Computed values

compound, symmetry, case, functional, remark, result
LiHg2TlS4, "I-42m, no. 121", -, r2SCAN, -, harmonic mean of the directional hole effective masses 0.312 m0; isotropic shear modulus μ (Hill approximation) 14.26 GPa; modulus of elasticity (Hill average) 38.69 GPa; elastic constant C11 53.46 GPa; elastic constant C12 39.44 GPa
LiCdPS4, "I-4, no. 82", -, PBEsol, -, harmonic mean of the directional hole effective masses 0.955 m0
CdMnSe2, Cm, -1.6% biaxial strain in the (001) plane, LDA, doubtful, harmonic mean of the directional hole effective masses 0.370 m0
Na2CN2, "C2/m, no. 12", -, PBEsol, -, harmonic mean of the directional hole effective masses 2.402 m0